Simulation summary

## Ni4ZnSb2 (R3m), (0001) surface
learned potential, on a structure that it relaxed and DFT didn't results
adsorption energy of H by a learned potential, on a structure that it relaxed and DFT didn't: 0.37 eV

## VNiPt6 (001) (Pm)
learned potential, on a structure that it relaxed and DFT didn't results
adsorption energy of H by a learned potential, on a structure that it relaxed and DFT didn't: -0.40 eV
adsorption energy of OH by a learned potential, on a structure that it relaxed and DFT didn't: 1.13 eV
adsorption energy of H less that of OH by a learned potential, on a structure that it relaxed and DFT didn't: -1.53 eV

## ZrCoAs (010) (Pnma)
learned potential, on a structure that it relaxed and DFT didn't results
adsorption energy of H by a learned potential, on a structure that it relaxed and DFT didn't: -1.23 eV
adsorption energy of N by a learned potential, on a structure that it relaxed and DFT didn't: -2.08 eV
adsorption energy of H less that of N by a learned potential, on a structure that it relaxed and DFT didn't: 0.85 eV

## iron disilicide (110) (P4/mmm)
learned potential, on a structure that it relaxed and DFT didn't results
adsorption energy of H by a learned potential, on a structure that it relaxed and DFT didn't: -0.50 eV
adsorption energy of CH3 by a learned potential, on a structure that it relaxed and DFT didn't: 0.29 eV
adsorption energy of H less that of CH3 by a learned potential, on a structure that it relaxed and DFT didn't: -0.79 eV